Simulation summary

Within HSE06-D3(BJ)//r²SCAN+rVV10, the etch step (*O)3SiF + CF2(g) → (*O)2SiF-CF2-*O (CF2 inserting into the Si-O back bond) on hydroxylated (101) face of α-cristobalite (SiO2) bearing 4.9 Q³ silanols per nm² (computational cell spanning 1.63 nm² in the surface plane) (remark: r2SCAN+rVV10 missed its lab check on barriers) is found to have an activation energy E_a with respect to the adsorbed reactant state of 0.82 eV, a barrier height relative to the separated reactants of 0.42 eV and a ΔE‡_rev of 1.21 eV.

Within HSE06-D3(BJ)//r²SCAN+rVV10, the etch step (*Si)2SiCl2 + HCl(g) → (*Si)SiCl3 + *SiH (HCl breaking the Si-Si back bond; once the site has reacted with 1 Cl2) on Si(100)-(2×1):Cl with one Cl on each dimer atom (simulation cell with a 1.18 nm² cross-section parallel to the surface) (remark: r2SCAN+rVV10 missed its lab check on barriers; includes the strain of a crowded layer) is found to have an energy barrier from the adsorbed state of 1.63 eV, a TS energy relative to separated reactants of 1.45 eV, a backward reaction barrier of 2.54 eV and an effective activation energy E_a,eff (largest uphill climb from any state to a later one) of 1.63 eV.